In on Si's site near the interface of amorphous SiO2 on amorphous InGaZnO4, 0.9 Å into the amorphous SiO2 from interface 2, at a site bonded to 4 O
functional: DFT-r2SCAN
remark: one site in one model; one charge is only metastable; includes a wider rearrangement of the stack; involves a charge at which the stack's own anions bond to each other; not converged with the cell's size; the same calculation in HSE06 missed its lab check
transition level above valence band of amorphous InGaZnO4 (+1/0): -0.96 eV

V_O with added N near the a-Al2O3/a-InGaZnO4 interface, 2.5 angstroms inside the InGaZnO4 (amorphous) from interface 2
functional: HISS
remark: one site in one model; the glass itself may hold the carrier; the defect moves or rebonds away from this site; includes a wider rearrangement of the stack; an unsure charge correction; the same calculation in HSE06 missed its lab check
transition level above valence band of amorphous InGaZnO4 (+4/-1): 2.65 eV